Simulation summary

L12-ordered Fe₃Pt by SevenNet-0 (machine-learned potential) (remark: without LO-TO splitting) => top optical phonon 220 cm⁻¹
MgGaAlO4 (Imma), -1.6% uniaxial strain along [100] by PBE+D4 (remark: doubtful) => hole mass (harmonic mean over directions) 1.667 m_e
ZrTiS₄ (zirconium titanium sulfide) (P3̄m1, trigonal) by LDA => bulk modulus 46 GPa
WMoSe₄ (tungsten molybdenum selenide) (P6̄m2, hexagonal), under biaxial strain of +1% in the (0001) plane by rev-vdW-DF2 => hole mass (harmonic mean over directions) 0.889 m_e, energy relative to the unstrained cell 2.627 meV/atom, mean in-plane stress, positive in tension 2.112 GPa
AsIn₂P (Pmn2₁, orthorhombic), -1% uniaxial strain parallel to [100] by SevenNet-0+D3(BJ) (machine-learned potential) => energy relative to the unstrained cell 0.530 meV/atom, uniaxial stress, positive in tension -0.629 GPa
PbSnAs2 (R3m) by r²SCAN (remark: doubtful: it includes the strain energy of another functional's geometry) => energy of formation -0.04 eV per atom
CoGe₂Pt₃Si₂ (Pm, monoclinic) by vdW-DF-cx => volume 15.0 Å³ per atom
AlBrCuI₃ (Cm, monoclinic), pressurized to 0.5 GPa by PBE+D3(BJ) => mean electron mass 0.60 electron masses
Sr₂WMoO₆ (strontium tungsten molybdenum oxide) (Fm3̄m, cubic) by PET-OMat-S (machine-learned potential) => lowest optical phonon at the zone centre (negative if imaginary) -162.7 cm⁻¹
Na3Ca2VO6 (Fddd) by PBE+U => volume 12.5 Å³ per atom
fluorite-type nickel disilicide, under biaxial strain of +2% in the (001) plane by BLYP => density of states within about 0.2 eV of the Fermi level 0.324 states/eV per atom, mean Fermi velocity 7.247 10⁵ m/s, energy relative to the unstrained cell 3.522 meV/atom, mean in-plane stress, positive in tension 2.292 GPa
HfZrSe₄ (hafnium zirconium selenide) (Pc, monoclinic) by r²SCAN+rVV10 => calculated band gap 1.00 eV